Simulation summary

* C4H6O6Zn (space group P21/c): r²SCAN r2SCAN band gap without spin-orbit coupling 3.21 eV
* CdIn$_{2}$S$_{4}$ (cadmium indium sulfide) (space group No. 227): r²SCAN C$_{11}$ 89.9 GPa, C$_{12}$ 65.2 GPa, C$_{44}$ 38.7 GPa; vs experiment: C11 = 121.5 GPa (spinel, 300 K, Brillouin scattering), C12 = 24.6 GPa (spinel, 300 K, Brillouin scattering), C44 = 25.7 GPa (spinel, 300 K, Brillouin scattering)